{"compound": "Hf1 S4 V1", "space_group": "P2/m, monoclinic", "system": "two-dimensional (2D) nanosheet, layer count 1", "method": "PBE+D3(BJ)", "cleaving energy [J/m²]": 0.51}
{"compound": "ThCr2Si2-type BaFe2As2", "system": "(101) facet, film thickness 7.6 Å", "method": "r2SCAN", "remark": "doubtful", "electronic density of states near the Fermi level (within about 0.2 eV) [states/eV per atom]": 0.916}
{"compound": "Ge2 Pt6 Si1", "space_group": "P-6, hexagonal", "method": "PBEsol", "formation energy per atom [eV/atom]": -0.47}
{"compound": "Pb2TeSe", "system": "sheet", "method": "r2SCAN", "remark": "doubtful: it includes the strain energy of another functional's geometry", "formation energy per atom [eV/atom]": -0.46}
{"compound": "GaN", "system": "(10-10) film, about 11 Å thick, with In for the outermost Ga", "method": "HSE06@PBE", "calculated E_gap [eV]": 1.39}
{"compound": "W2MoSi6", "space_group": "C222", "system": "(001) surface, 13.2 Å film", "method": "PET-MAD-S 1.6 (machine-learned potential)", "specific surface energy [J/m²]": 1.87}
{"compound": "YNiSb", "space_group": "F-43m", "system": "neutral Ni-on-Sb antisite, 24-atom cell, from the pure elements", "method": "PET-OMat-S (machine-learned potential)", "formation energy [eV]": 3.52}
{"compound": "antifluorite Li2Se", "space_group": "Fm-3m", "system": "(111) surface, 6.9 Å film", "method": "PBEsol+D3(BJ)", "calculated E_gap [eV]": 3.51}